First-principles data

Calculations on a Zn atom (neighbours O at 1.90, 1.93 and 1.94 Å; nearest metal In at 2.75 Å; 1.9 Å from the defect) at an O vacancy holding one H (charge 0; as H on metal; the missing O was bonded to 2 In and 2 Zn; nearest metals Zn at 1.9 Å, In at 2.0 Å, In at 2.0 Å, Zn at 2.3 Å and Zn at 3.1 Å) in amorphous In-Ga-Zn oxide (In:Ga:Zn = 5:1:6) with LAK on r2SCAN geometries (remark: not checked against measurements; a learned potential made the glass; it may ionize in a larger cell; the isotropic part lacks core polarization; this form is never the stable one in HSE06) yield an isotropic ⁶⁷Zn hyperfine coupling of 145 MHz, a principal ⁶⁷Zn hyperfine value (smallest in size) of 135 MHz, a principal ⁶⁷Zn hyperfine value (middle in size) of 136 MHz and a principal ⁶⁷Zn hyperfine value (largest in size) of 165 MHz.